Simulation summary

## rock-salt sodium bromide [Fm-3m], (110) facet, 12.6 Å film
r2SCAN results
remark: doubtful: it includes the strain energy of another functional's geometry
surface energy: 0.32 J/m2
observed: NaBr (Fm-3m): surface energy = 0.178 J/m² ((001) face, extrapolated to 0 K, cleavage or contact angle)

## Ni3Al5 [C2/m], Ga substituting for Al (next to 7 Al and 5 Ni), 1 in 20
PBEsol results
substitution energy: 0.19 eV

## ordered Zr0.5Ti0.5N [C2/m], (010) facet, 9.3 Å film
SevenNet-l3i5 (machine-learned potential) results
surface energy: 2.14 J/m2

## ε-indium monoselenide [P-6m2], Pb_In (site 2 of 2), 1 in 16
PBE+D3(BJ) results
remark: doubtful: the moment doesn't fit the electron count, so bands are partly filled on this k-mesh
net spin moment of the cell: 0.766 μB
largest spin moment on one atom: 0.106 μB